| compound | system | functional | remark | result |
|---|---|---|---|---|
| amorphous SiO₂ with a surface OH concentration of 4.1 × 10¹⁴ cm⁻² | etch step (*O)SiF3 + HF(g) → *OH + SiF4(g) (HF breaking the last Si-O back bond; once the site has reacted with 2 HF), initial bond lengths at one Si site: Si–F 1.56, 1.57, 1.57 Å, Si–O 1.60 Å, cell area 1.45 nm² | RPBE//r2SCAN+rVV10 | r2SCAN+rVV10 missed its lab check on barriers; a lower path may exist; one patch of a glass that a learned potential made; one site of one small amorphous model; the surface is metastable, as it has a lower form | activation energy Ea, referenced to the adsorbed state 1.36 eV |
| (0001) surface of β-Si₃N₄ with 6.0 NH₂ nm⁻² and 6.0 NH nm⁻² | etch step (*N)2(*NH)Si(NH2) + HCl(g) → (*N)2(*NH)SiCl + NH3(g) (HCl replacing NH2), A = 1.50 nm² per surface cell | ωB97M-V//r2SCAN+rVV10 with a CCSD(T) cluster correction | r2SCAN+rVV10 missed its lab check on barriers; a higher saddle may lie on the way; the saddle covers only a later part of the step | activation energy Ea, referenced to the adsorbed state 1.82 eV; energy of the TS referenced to the separated reactants 0.90 eV; overall barrier including desorption (largest rise from any state to a later one) 1.82 eV |